{"formula": "bimolecular gas-phase insertion step SiHCl + SiCl(CH3)3 → CH3Si(CH3)2SiHCl2", "xc": "PBE0-D3(BJ)//ωB97X-D3(BJ)", "remark": "the same calculation in ωB97M-V missed its lab check on activation energies", "activation enthalpy at 298 K (from separated reactants, singlet path) [kJ/mol]": -5.2}
{"formula": "gas-phase abstraction Co(Me-amd)2 + H → Co(CH3NC(CH3)NCH2)(Me-amd) + H2", "case": "Me-amd: N,N'-dimethylacetamidinate", "xc": "PBE0-D3(BJ)//ωB97X-D3(BJ)", "remark": "the same calculation in ωB97M-V missed its lab check on activation energies; spin-contaminated; part of the path wasn't followed, so the barrier may be higher", "activation enthalpy at 298 K (from separated reactants, triplet path) [kJ/mol]": -31.8}
{"formula": "exchange reaction Al(CH3)2Cl(g) + GeH4(g) → AlH(CH3)Cl(g) + GeH3CH3(g)", "xc": "CCSD(T)//ωB97X-D3(BJ)", "remark": "not checked against measurements; its basis overbinds saddles with such heavy atoms, so the barrier is probably too low", "activation enthalpy at 298 K (from separated reactants, singlet path) [kJ/mol]": 121.6}
{"formula": "gas-phase protolysis Ti(N(CH3)2)2Cl2 + HI → Ti(N(CH3)2)Cl2I + HN(CH3)2", "xc": "PW6B95-D3(BJ)//ωB97X-D3(BJ)", "remark": "the same calculation in ωB97M-V missed its lab check on activation energies", "activation enthalpy at 298 K (from separated reactants, singlet path) [kJ/mol]": -12.5}
{"formula": "the gas-phase protolysis Ni(CH2CHCH2)2 + CH3C(O)OH → Ni(CH2CHCH2)(CH3C(O)O) + CH3CHCH2", "xc": "PBE0-D3(BJ)//ωB97X-D3(BJ)", "remark": "the same calculation in ωB97M-V missed its lab check on activation energies", "activation enthalpy at 298 K (from separated reactants, singlet path) [kJ/mol]": 31.4}
{"formula": "gas-phase protolysis Al(CH3CH(CH3)O)(CH3)2 + CH3C(O)OH → Al(CH3CH(CH3)O)(CH3C(O)O)(CH3) + CH4", "xc": "PW6B95-D3(BJ)//ωB97X-D3(BJ)", "remark": "the same calculation in ωB97M-V missed its lab check on activation energies", "activation enthalpy at 298 K (from separated reactants, singlet path) [kJ/mol]": -73.1}
{"formula": "gas-phase reaction CoCp(CO) + Si(OOH)(OSiH3)3 → CoH(OOSi(OSiH3)3)Cp(CO)", "case": "second reactant: a molecular model of a hydroperoxide; surface modeled: silica", "xc": "ωB97M-V//ωB97X-D3(BJ)", "remark": "not checked against measurements", "activation enthalpy at 298 K (from separated reactants, singlet path) [kJ/mol]": 63.5}
{"formula": "exchange reaction InF3(g) + SiH(CH3)3(g) → InHF2(g) + SiF(CH3)3(g)", "xc": "ωB97M-V//ωB97X-D3(BJ)", "remark": "not checked against measurements", "activation enthalpy at 298 K (from separated reactants, singlet path) [kJ/mol]": -31.2}
{"formula": "the gas-phase oxidative addition MoHCp(CO)2 + CH4 → MoH2(CH3)Cp(CO)2", "xc": "PW6B95-D3(BJ)//ωB97X-D3(BJ)", "remark": "the same calculation in ωB97M-V missed its lab check on activation energies", "activation enthalpy at 298 K (from separated reactants, singlet path) [kJ/mol]": 14.6}
{"formula": "the gas-phase insertion SiH(CH3)3 + SiCl2 → CH3SiH(CH3)SiCl2CH3", "xc": "PW6B95-D3(BJ)//ωB97X-D3(BJ)", "remark": "the same calculation in ωB97M-V missed its lab check on activation energies", "activation enthalpy at 298 K (from separated reactants, singlet path) [kJ/mol]": 91.1}
{"formula": "the gas-phase protolysis Co(CH2CHCH2)(CO)3 + (CH3)3CNH2 → Co((CH3)3CNH)(CO)3 + CH3CHCH2", "xc": "PBE0-D3(BJ)//ωB97X-D3(BJ)", "remark": "the same calculation in ωB97M-V missed its lab check on activation energies", "activation enthalpy at 298 K (from separated reactants, triplet path) [kJ/mol]": 123.8}
{"formula": "reaction of TaBr5 with H2O2 to form Ta(OOH)Br4 and HBr in the gas phase", "xc": "PW6B95-D3(BJ)//ωB97X-D3(BJ)", "remark": "the same calculation in ωB97M-V missed its lab check on activation energies", "activation enthalpy at 298 K (from separated reactants, singlet path) [kJ/mol]": 14.3}
{"formula": "the gas-phase protolysis SiH2ClNH2 + NH3 → SiH2(NH2)2 + HCl", "xc": "r2SCAN-D4//ωB97X-D3(BJ)", "remark": "the same calculation in ωB97M-V missed its lab check on activation energies; the saddle lies below the separated products", "activation enthalpy at 298 K (from separated reactants, singlet path) [kJ/mol]": 27.1}
{"formula": "the gas-phase ligand exchange Cu(P(CH3)3)(acac) + SiH2Cl2 → Cu(P(CH3)3)Cl + SiH2ClOC(CH3)(CHC(CH3)(O))", "case": "acac: acetylacetonate", "xc": "PW6B95-D3(BJ)//ωB97X-D3(BJ)", "remark": "not checked against measurements", "activation enthalpy at 298 K (from separated reactants, singlet path) [kJ/mol]": -2.7}
{"formula": "gas-phase oxygen transfer NbHCp2 + N2O → NbH(O)Cp2 + N2", "xc": "r2SCAN-D4//ωB97X-D3(BJ)", "remark": "the same calculation in ωB97M-V missed its lab check on activation energies; a far lower saddle may exist", "activation enthalpy at 298 K (from separated reactants, singlet path) [kJ/mol]": -75.5}
{"formula": "gas-phase reaction MoCp2 + Si(OH)2(OSiH3)2 → MoH(OSi(OH)(OSiH3)2)Cp2", "case": "second reactant: a molecular model of a geminal silanol; surface modeled: silica", "xc": "r2SCAN-D4//ωB97X-D3(BJ)", "remark": "not checked against measurements", "activation enthalpy at 298 K (from separated reactants, triplet path) [kJ/mol]": 50.5}